DFT results

compound; symmetry; method; result
Zr2Nb4Al3C3; C2/c; r²SCAN; "C11 317 GPa; C12 103 GPa; C13 90.8 GPa; C22 315 GPa; C23 89.3 GPa; C33 296 GPa"
RuLa₃Ge₂; No. 62; r²SCAN; Fermi-level density of states 0.58 per eV per atom
KAc₂IO₈; No. 10; r²SCAN; "nearest-neighbour O–O distance 1.47 Å; minimum I–O interatomic distance 1.88 Å; minimum Ac–O interatomic distance 2.58 Å; minimum K–O interatomic distance 2.82 Å"
La₄GeAs₂Se; No. 10; r2SCAN+rVV10; "λ at the reflectance dip 550 nm; reflectance R(λ_dip) 29 %"
Al₂GaZnYb; No. 107; r²SCAN; ρλ product along the least favorable axis 42.9 ×10⁻¹⁶ Ω m²
Cs₇Ca₄N₄₅; No. 2; r2SCAN shifted to the HSE06 gap; "photon energy at which the direct absorption coefficient reaches 1 μm⁻¹ 5.45 eV; calculated onset energy in excess of the band gap Eg 0.16 eV; photon energy at which the direct absorption coefficient reaches 10 μm⁻¹ 5.63 eV; coefficient of direct absorption for 589 nm light 0.00 per μm; photovoltaic efficiency limit of a 0.5 μm film from direct optical transitions 0.0 %"
KSrScBr6; P-31c; r2SCAN+rVV10; "hole effective mass in the ab plane 14 mₑ; effective hole mass along the crystallographic c axis 1.5 mₑ"
V₅NaBr₁₂; No. 1; r2SCAN+U+rVV10; magnetization 0.20 T
Sr3ZnAl4O10; Pca21; r²SCAN; splitting of the top two valence bands 0.00 eV
Y₃O₈Se₂Cl; No. 62; r2SCAN shifted to the HSE06 gap; "photon energy at which the direct absorption coefficient reaches 1 μm⁻¹ 5.92 eV; calculated onset energy in excess of the band gap Eg 0.06 eV; photon energy at which the direct absorption coefficient reaches 10 μm⁻¹ 6.12 eV; coefficient of direct absorption for 589 nm light 0.00 per μm; photovoltaic efficiency limit of a 0.5 μm film from direct optical transitions 0.0 %"
TiPd4Zn5; P4/mmm; r²SCAN; ρλ product along the least favorable axis 50.8 ×10⁻¹⁶ Ω m²
Mg₅YLa₂; No. 139; r²SCAN; "G 18.1 GPa; Young's modulus 46.7 GPa; Poisson's ratio 0.29; ρ 3.62 g/cm^3; bulk modulus −V(∂P/∂V) 36.3 GPa; universal anisotropy 4.3"